Calculated properties

formula  space group  case  functional  theoretical band gap [eV]
Co2W  No. 12  pressure: 6 GPa  PBEsol  0.00
Fe2La2O3S2  No. 139  uniaxial strain ∥ [110]: +2.4%  PBEsol  0.00
Ag3O4P  No. 121  -  r2SCAN+D4  0.42
Mg5S2SeTe2  No. 12  -  HSE06  1.36